First-principles data

[transition-state theory on r2SCAN+rVV10] amorphous SiO2 with 4.1 OH per nm², (diethylamino)trimethylsilane adsorbed, 1.45 nm² cell, gas at 10 Pa (remark: not checked against measurements; one patch of a glass that a learned potential made; the slab has a lower form): common logarithm of the fraction of sites occupied by the intact molecule at equilibrium at 250 °C, disregarding reactions = -5.2
[transition-state theory on r2SCAN+rVV10] bare Ru(0001), tetrakis(dimethylamido)hafnium adsorbed on a full inhibitor layer of methanethiol (bound by MeSH → CH3S* + ½ H2; 6.3 per nm²), less one molecule per cell,, 1.57 nm² cell, gas at 10 Pa (remark: not checked against measurements; the inhibitors move aside, over an unknown barrier; with estimated vibrations): common logarithm of the fraction of sites occupied by the intact molecule at equilibrium at 250 °C, disregarding reactions = -11.2
[transition-state theory on r2SCAN+rVV10] clean tungsten (110) surface, ZrCl4 adsorbed on a full inhibitor layer of (dimethylamino)trimethylsilane (bound by SiMe3(NMe2) → SiC5H14N* + ½ H2; 2.0 per nm²), 1.48 nm² cell, gas at 10 Pa (remark: not checked against measurements; the inhibitors move aside, over an unknown barrier; with estimated vibrations): common logarithm of the fraction of sites occupied by the intact molecule at equilibrium at 250 °C, disregarding reactions = 0.0
[transition-state theory on r2SCAN+rVV10] β-Si₃N₄(0001) with 6.0 OH/nm² and 6.0 NH/nm², bis(acetylacetonato)dicarbonylruthenium adsorbed, 1.50 nm² cell, gas at 10 Pa (remark: not checked against measurements; the slab has a lower form): common logarithm of the fraction of sites occupied by the intact molecule at equilibrium at 250 °C, disregarding reactions = -7.7
[transition-state theory on optB88-vdW//r2SCAN+rVV10] clean molybdenum (110) surface, ethanethiol adsorbed, 1.12 nm² cell, gas at 10 Pa (remark: not checked against measurements): common logarithm of the fraction of sites occupied by the intact molecule at equilibrium at 250 °C, disregarding reactions = 0.0
[transition-state theory on optB88-vdW//r2SCAN+rVV10] pristine TiN(100), (2,4-dimethylpentadienyl)(ethylcyclopentadienyl)ruthenium adsorbed on a full inhibitor layer of acetylacetone (enol) (bound by Hacac → C5H7O2* + ½ H2; 3.4 per nm²), 1.78 nm² cell, gas at 10 Pa (remark: not checked against measurements; its electronic state is in doubt; with estimated vibrations): common logarithm of the fraction of sites occupied by the intact molecule at equilibrium at 250 °C, disregarding reactions = -8.6
[transition-state theory on optB88-vdW//r2SCAN+rVV10] bare Cu(111), bis(ethylcyclopentadienyl)ruthenium adsorbed on a full inhibitor layer of 2,2,6,6-tetramethyl-3,5-heptanedione (enol) (bound by Hthd → C11H19O2* + ½ H2; 1.3 per nm²), less one molecule per cell,, 1.48 nm² cell, gas at 10 Pa (remark: not checked against measurements; the inhibitors move aside, over an unknown barrier; with estimated vibrations): common logarithm of the fraction of sites occupied by the intact molecule at equilibrium at 250 °C, disregarding reactions = -2.5
[transition-state theory on ωB97M-V//r2SCAN+rVV10] amorphous Al₂O₃ surface bearing 7.2 OH groups per nm², GaCl3 adsorbed on a full inhibitor layer of (dimethylamino)trimethylsilane (bound by SiMe3(NMe2) + H* → SiC3H9* + C2H7N; 2.7 per nm²), 1.11 nm² cell, gas at 10 Pa (remark: not checked against measurements; one patch of a glass that a learned potential made; the slab has a lower form; with estimated vibrations): common logarithm of the fraction of sites occupied by the intact molecule at equilibrium at 250 °C, disregarding reactions = -0.2